Calculated properties

- GaAs, Cr at the Ga position, defect charge -1, spin moment 4 μB, phonon-electron scattering not included: HSE06 (partly with r²SCAN force constants) + T-matrix and Boltzmann transport (remark: the same calculation in r2SCAN missed its lab check on dopants that give free carriers; the defect's scattering is probably a little low; leaves out scattering by the defect's spin or reorientation; rough, as its electronic state depends on the k-points) lattice thermal conductivity at 300 K (1e17 defects/cm³) 45.8 W/(m K), lattice thermal conductivity at 300 K (1e18 defects/cm³) 43.4 W/(m K), lattice thermal conductivity at 300 K (1e19 defects/cm³) 33.8 W/(m K), lattice thermal conductivity at 300 K (1e20 defects/cm³) 18.3 W/(m K), lattice thermal conductivity at 300 K (1e21 defects/cm³) 6.39 W/(m K)
- In-Ga-Zn oxide (amorphous, 1:3:6 metal atomic ratio), Zn atom (neighbours O at 1.94, 1.98, 2.09, 2.18 and 2.27 Å; nearest metal Ga at 2.94 Å; 7.83 Å from the defect) at an O vacancy holding one H (charge 0; as H on metal; the missing O was bonded to 1 Ga and 3 Zn; nearest metals Ga at 1.8 Å, Zn at 1.9 Å, Zn at 2.2 Å, Zn at 2.7 Å and Zn at 3.3 Å): DFT (r2SCAN) (remark: a learned potential made the glass; this form is never the stable one in HSE06) net s spin on the atom (in its PAW sphere) 0.002 electrons, net p spin on the atom (in its PAW sphere) 0.001 electrons, net d spin on the atom (in its PAW sphere) 0.001 electrons